Calculated properties

1. NiRh2Bi6 (P21/c): DFT (r2SCAN) formation energy from the elements -0.13 eV atom⁻¹
2. Cs2RbLi2Te2 (I4/mmm): r2SCAN+rVV10 bulk modulus B 10 GPa
3. K4ZnSe3 (P21/m): r2SCAN+rVV10 bulk modulus B 19 GPa
4. Hf2Ti10Mo4N15 (I4/mmm): DFT (r2SCAN) mass per unit volume 7.59 g/cm^3, decomposition energy (negative if stable) 62 meV per atom, cohesion energy 6.52 eV atom⁻¹, DOS at EF 0.44 per eV per atom
5. MgHf4N5 (I4/m), (001) slab: DFT (r2SCAN) surface formation energy 1.68 J m-2
6. Li5Te2Br (Imm2): DFT (r2SCAN) shear elastic modulus 13 GPa, elastic modulus 32 GPa
7. LaPt (Pnma): DFT (r2SCAN) net magnetization 0.00 μB/atom
8. La17GdO24ICl5 (P1): hybrid DFT (HSE06) calculated band gap 4.08 eV
9. Cu2ZnSiTe4 (Pmn21), interstitial H atom (H_i): r2SCAN, against HSE06's band edges donor level below the CBM 0.94 eV, acceptor level position above Ev 0.24 eV, min(ET − EV, EC − ET) for the deepest defect level 0.24 eV, ΔE_form(H_i, q = +1) at the VBM 1.54 eV
10. CsMg4B3N6 (Immm): DFT (r2SCAN) calculated band gap 1.62 eV
11. CsGa(SO4)2 (P-3): r2SCAN+rVV10 mass per unit volume 3.78 g/cm^3, decomposition energy (negative if stable) -43 meV per atom, cohesion energy 4.56 eV atom⁻¹
12. Ru3Be (P63/mmc): DFT (r2SCAN) maximum on-site magnetic moment 0.42 Bohr magnetons, magnetization 0.00 T, absolute value of the spin polarization at EF 0.00 %, energy by which FM order is favored over the best competing order -4 meV per magnetic atom
13. Sr5ZnSn2N2 (P4/mmm): DFT (r2SCAN) net magnetization 0.00 μB/atom
14. Mg11Zn4ScS16 (I4/mmm), (100) slab: DFT (PBEsol) surface formation energy 0.50 J m-2
15. YCu2ScSe4 (P3m1), Cu vacancy: a hydrogen-like model (on r2SCAN's band mass) (remark: a hydrogen-like estimate) acceptor level position above Ev 0.02 eV, min(ET − EV, EC − ET) for the deepest defect level 0.02 eV
16. MoTeSe (P31c): rev-vdW-DF2 net magnetization 0.00 μB/atom
17. Rh5Cd2B2As (P4/mbm): DFT-LDA average volume per atom 12.8 Å^3/atom
18. Mg2PtSi (P63/mmc), neutral Mg vacancy defect (v_Mg), Mg-rich regime: DFT (r2SCAN) formation enthalpy -0.56 eV
19. FrNb3O6 (R-3): r2SCAN+rVV10 bulk modulus B 84 GPa
20. ScNi4Ge2 (P42/mnm): DFT (r2SCAN) calculated band gap 0.00 eV
21. ErCuO2 (R-3m): DD-r2SCANH (remark: 4f levels left out) difference between the lowest direct and fundamental band gaps (E_dir − Eg) in DD-r2SCANH 0.08 eV
22. V5O4 (C2/m), (010) slab: RPBE Ead of N using RPBE -2.07 eV
23. Sr3Nd8Ni8Sb8Te3 (Imm2): hybrid DFT (HSE06) (remark: 4f levels left out) calculated band gap 0.42 eV
24. Cs2Pt (P63/mmc): HSE06+D3 calculated band gap 1.86 eV